compound & system & method & average nickel–carbon bond length [Å] & shortest non-bonded C...H distance between molecules [Å] & shortest intermolecular hydrogen–hydrogen contact distance [Å] & shortest intermolecular carbon–carbon contact distance [Å] \\
\hline
solid Ni(C9H21Si2)2 (C9H21Si2 has SMILES C[Si](C)(C)C=C[CH-][Si](C)(C)C) & type: molecular crystal, space group: P21/c, Z (primitive): 4, model: ordered (actual crystal disordered) & rev-vdW-DF2 & 2.009 & 2.70 & 2.18 & 3.48 \\